A substitutional S impurity at the O site in m-hafnium(IV) oxide (charge +3, spin 1/2, on the O site with 3 Hf at a mean 2.08 Å, about C1 symmetry, nucleus: Hf with 7 O at 2.09 to 2.25 Å and 1 S at 2.61 Å, 2.61 Å from the atom with the most spin) was studied in r2SCAN on HSE06 geometries (remark: this charge is never the stable one; the isotropic part lacks core polarization), where its isotropic hyperfine coupling constant of ¹⁷⁷Hf equals -10.1 MHz and its axial part (A∥ − A_iso)/2 of the ¹⁷⁷Hf hyperfine tensor equals 0.52 MHz.
Within DD-PBE0 on HSE06 geometries, the O vacancy in hafnium(IV) silicate (I41/amd, tetragonal) (charge +1, spin 1/2, about Cs symmetry, nucleus: Hf with 8 O at 2.09 to 2.27 Å, 3.65 Å from the atom with the most spin) (remark: this charge is never the stable one; the isotropic part lacks core polarization) is found to have an isotropic hyperfine coupling constant of ¹⁷⁷Hf of 23.3 MHz and an axial part (A∥ − A_iso)/2 of the ¹⁷⁷Hf hyperfine tensor of 1.95 MHz.
A substitutional N impurity at the O site in ordered Hf0.5Zr0.5O2 (Pc, monoclinic) (polar orthorhombic phase, Hf and Zr in alternate (001) planes, charge 0, spin 1/2, on the O site with 2 Hf and 1 Zr at a mean 2.11 Å, about C1 symmetry, nucleus: Hf with 6 O at 2.04 to 2.24 Å and 1 N at 2.18 Å, 2.18 Å from the atom with the most spin) was studied in PBEsol on HSE06 geometries (remark: this charge is never the stable one; the isotropic part lacks core polarization), where its isotropic hyperfine coupling constant of ¹⁷⁷Hf equals -15.5 MHz and its axial part (A∥ − A_iso)/2 of the ¹⁷⁷Hf hyperfine tensor equals -0.53 MHz.